DFT-PBEsol run on trigonal VTiZrN3 (space group P3m1), tantalum at the zirconium position (Ta_Zr), sublattice concentration 1/4 (remark: doubtful: the cells may differ in a second way, such as a distortion that only some of them made, so their differences needn't come from the stated change) finished: substitution energy = 1.29 eV